Computed values

Cu2CdSnS2Se2 in C2, Br-for-Se substitution (Br_Se), substitution level 1/8 / PBEsol / substitution energy 0.28 eV
Ca2SbAt in R-3m, S-for-At substitution (S_At), substitution level 1/7 / r²SCAN+rVV10 (remark: doubtful: it includes the strain energy of another functional's geometry) / substitution energy 0.15 eV
W3CrB4 in P1, Se-for-B substitution (Se_B) (site 4 of 4), substitution level 1/16 / OFR2 (remark: doubtful: it includes the strain energy of another functional's geometry) / substitution energy 4.83 eV
CuB4O7 in Cmcm, Al substituting for B (site 2 of 2), 1 in 16 / r²SCAN+D3(BJ)-ATM (remark: doubtful: it includes the strain energy of another functional's geometry) / substitution energy -0.30 eV
Cd4HgZn3Se8 in P3m1, As-for-Se substitution (As_Se) (site 4 of 8), substitution level 1/24 / LDA (remark: doubtful: it includes the strain energy of another functional's geometry) / substitution energy 1.92 eV
MgZrRuRh in P4mm, Cu substituting for Mg, 1 in 8 / HSE06 / substitution energy 1.42 eV
In6PAs2Sb3 in P3m1, Si-for-As substitution (Si_As) (site 2 of 2), substitution level 1/6 / mBEEF (remark: doubtful: it includes the strain energy of another functional's geometry) / substitution energy 1.56 eV
Mg2AuAg in Fm-3m, Li-for-Mg substitution (Li_Mg), substitution level 1/16 / MS0 (remark: doubtful: it includes the strain energy of another functional's geometry) / substitution energy 0.17 eV
InAl3B2P6 in P1, Sn-for-In substitution (Sn_In), substitution level 1/4 / PBEsol / substitution energy 0.76 eV
Nb3Si2 in P4/mbm, Zr-for-Nb substitution (Zr_Nb) (6-fold site), substitution level 1/18 / PBEsol / substitution energy -0.55 eV
δ-Al3Ni2 in P-3m1, Hg substituting for Al (11-fold site), 1 in 18 / MS-PBEl (remark: doubtful: it includes the strain energy of another functional's geometry) / substitution energy 1.40 eV
Sn3GeSe4 in Pm, Bi-for-Se substitution (Bi_Se) (site 1 of 4), substitution level 1/16 / r²SCAN+SOC (remark: doubtful: it includes the strain energy of another functional's geometry) / substitution energy 1.69 eV
SnGe3Si2N8 in R-3m, Sb substituting for Si, 1 in 4 / optB88-vdW (remark: doubtful: it includes the strain energy of another functional's geometry) / substitution energy 4.55 eV
CV2 in P-3m1, Zr-for-vanadium substitution (Zr_V), substitution level 1/18 / HSE06 (remark: doubtful: it includes the strain energy of another functional's geometry) / substitution energy 1.23 eV
CsNiF3 in R3m, Sb substituting for Ni (site 1 of 2), 1 in 6 / r²SCAN+rVV10 (remark: doubtful: it includes the strain energy of another functional's geometry) / substitution energy 2.45 eV
eta-Ti4Ni2O, Pt-for-Ni substitution (Pt_Ni), substitution level 1/8 / PBEsol / substitution energy -1.07 eV
MnTe2 in P-3m1, Al-for-Mn substitution (Al_Mn), substitution level 1/9 / HSE06 (remark: doubtful: it includes the strain energy of another functional's geometry) / substitution energy 0.29 eV
In2S2Se in I41md, P-for-S substitution (P_S), substitution level 1/16 / r²SCAN+D4 / substitution energy 2.36 eV
CaYS2 in R-3m, Mg-for-Ca substitution (Mg_Ca), substitution level 1/7 / r2SCAN / substitution energy 2.10 eV
L12 Fe3Ge, Li-for-Ge substitution (Li_Ge), substitution level 1/8 / r2SCAN / substitution energy 1.06 eV
Hf3NbCN2 in I4mm, O-for-C substitution (O_C), substitution level 1/5 / SevenNet-0 (machine-learned potential) / substitution energy -2.51 eV
Mg2CuGaS4 in I-42m, As-for-S substitution (As_S), substitution level 1/16 / r2SCAN / substitution energy 2.63 eV
La2Zn3Al6 in P31m, Zr substituting for La, 1 in 6 / PBEsol / substitution energy 1.24 eV
CaMnIn4Se8 in R3m, Si-for-In substitution (Si_In) (6-fold site), substitution level 1/8 / MACE-MPA-0 (machine-learned potential) / substitution energy 1.03 eV